Simulation summary

undercoordinated Ge site (one dangling bond, three bonds to Ge) occupied by B instead of Ge near the interface between a film of GeO2 and its Ge(001) substrate, 0.8 Å from interface 1 on the Ge side | HISS (remark: one site in one model; the same calculation in HSE06 missed its lab check) | energy of the 0/-1 charge transition level above the valence-band maximum of germanium: 0.56 eV